Simulation summary

HSE06 + spin-orbit coupling predicts that the interface of Si0.78125Ge0.21875 with silicon, (110) orientation, at the in-plane lattice constant of Si has an E_c(Si) - E_c(Si0.78125Ge0.21875) of -0.0556 eV, an E_v(Si0.78125Ge0.21875) - E_v(Si) of 0.240 eV, a calculated bandgap of Si0.78125Ge0.21875 of 0.938 eV and a calculated bandgap of Si of 1.12 eV.

r²SCAN+rVV10 gives cubic Li2AgSb(110) with an anti-ThCr2Si2-type Gd2BiO2(001) overlayer a shortest interatomic distance across the interface of 3.06 Å and a potential step due to the interface dipole of -0.176 eV.